First-principles data

r2SCAN+U gives K2ScNp3O12 (space group C2/m) a Vzz(K) of 0.39 ×10²¹ V/m², a (Vxx − Vyy)/Vzz at the K site of 0.49, a size of the K NMR quadrupolar coupling CQ of 0.572 MHz, a maximum potassium nuclear quadrupole resonance (NQR) frequency of 0.297 MHz, a Vzz(Sc) of 1.04 ×10²¹ V/m² and a (Vxx − Vyy)/Vzz at the Sc site of 0.49.
r2SCAN meta-GGA gives MnSbS2Cl (space group C2/m) a net spin moment of 0.00 μ_B/atom.
r2SCAN+rVV10 gives Rb4K2SbAs (space group P-6m2) a ⟨q_Bader⟩(Rb) of 0.67 e, a ⟨q_Bader⟩(K) of 0.69 e, a ⟨q_Bader⟩(Sb) of -2.03 e and a ⟨q_Bader⟩(As) of -2.04 e.
r2SCAN meta-GGA predicts that Sr2Ir2In3 (space group C2/m, No. 12) has a 5d-projected electron count per Ir site in the occupied bands of 8.4, a centroid of the occupied Ir 5d PDOS (EF = 0) of -2.04 eV, a 5s-projected electron count per In site in the occupied bands of 1.3, a centroid of the occupied In 5s PDOS (EF = 0) of -5.78 eV, a 5p-projected electron count per In site in the occupied bands of 2.3 and a centroid of the occupied In 5p PDOS (EF = 0) of -2.81 eV.
r2SCAN meta-GGA gives Sr2Au2Sn (space group C2/c, No. 15) a density of states at the Fermi level with spin-orbit coupling of 0.24 per eV per atom.
r2SCAN meta-GGA predicts that La6CuSn2 (space group P-62m, No. 189) has a 5d-projected electron count per La site in the occupied bands of 2.3, a centroid of the occupied La 5d PDOS (EF = 0) of -1.41 eV, a 4f-projected electron count per La site in the occupied bands of 0.1, a centroid of the occupied La 4f PDOS (EF = 0) of -1.10 eV, a 3d-projected electron count per Cu site in the occupied bands of 9.6 and a centroid of the occupied Cu 3d PDOS (EF = 0) of -3.17 eV.
r2SCAN meta-GGA gives YCoSi2 (space group Cmcm, No. 63) a wavelength of the dip in R(λ) of 580 nm and a reflectance at the dip minimum of 38 %.
r2SCAN meta-GGA predicts that SrSi2O5 (space group Cmce, No. 64) has an electron effective mass along b of 0.39 m_0, an electron effective mass along the a axis of 0.43 m_0 and an electron effective mass me* along the c direction of 0.58 m_0.
r2SCAN meta-GGA predicts that Sc2SbSe (space group Pmmn) has an abs. cross section per particle volume (small sphere in water, 400–700 nm) of 15 μm²/μm³ and an abs. cross section per particle volume (small sphere in water, 700–1350 nm) of 7.9 μm²/μm³.
r2SCAN+rVV10 predicts that Rb2Ni2UTe4 (space group P-1, No. 2) has an electron effective mass at 7° from the a axis of 1.0 m_0, an electron effective mass at 19° from the b axis of 5.0 m_0 and an electron m* at 18° relative to the a–b plane normal of 15 m_0.
r2SCAN+rVV10 gives Rb2NaPaS4 (space group P2/m) a hole effective mass at 4° from the c* axis of 1.4 m_0, a b-axis hole mass mh,b of 1.8 m_0 and a hole effective mass at 4° from the a axis of 5.5 m_0.
r2SCAN + spin-orbit coupling gives Li2Nb4O11 (space group C2/c, No. 15) a VB spin splitting of 0.00 meV, a coefficient α of the SOC-induced valence-band spin splitting of 0.00 eV Å, a SOC-induced conduction-band spin splitting of 0.00 meV and a linear spin-splitting coefficient of the conduction band of 0.00 eV Å.